Calculated properties

r2SCAN+rVV10 predicts that HfO2 (Pbcn, SG 60) with scandium at 6.25% of cation sites, charge neutrality being kept by oxygen vacancies at 1.56% of oxygen sites (in-plane cell vectors of the polar phase's (001) plane scaled by 0% biaxial strain, own orientation of lowest energy, one special quasi-random Hf30Sc2O63 cell) has a Sc effective coordination number of 5.4, a mean bond length around Sc of 2.090 Å, a Hf effective coordination number of 5.8, a mean bond length around Hf of 2.087 Å, an O effective coordination number of 2.9 and a mean bond length around O of 2.089 Å.
r2SCAN+rVV10 gives perovskite-phase GdScO3 (orthorhombic Pnma film, (110) epitaxy, isotropic in-plane strain +2%) (remark: not checked against measurements) an effective coordination number (ECoN) of Sc of 6, a max. Sc displacement from ideal site of 0.00 Å and a max. O displacement from ideal site of 0.72 Å.